[one-shot HSE06 on r2SCAN+rVV10 orbitals and geometries] substrate-free ZrO2 film with a thickness of 12 cation layers, cut parallel to the (011) plane of the polar Pca21 crystal, polar axis c, bare (remark: not checked against measurements; it may have no barrier to the lower form; only metastable; the k-mesh can miss a band edge): electron affinity from the bulk CBM at the positive polar surface = 0.46 eV, E_vac − E_CBM(bulk) at the negative polar face = 2.77 eV
[r2SCAN+rVV10] substrate-free Hf0.5Zr0.5O2 film with a thickness of 6 cation layers, cut parallel to the (100) plane of the polar Pca21 crystal, polar axis c, Hf and Zr in alternate planes, at +3% biaxial strain, bare (remark: not checked against measurements; it may have no barrier to the lower form; only metastable; the k-mesh can miss a band edge): electron affinity (EA) on the face with positive polarisation charge = 3.05 eV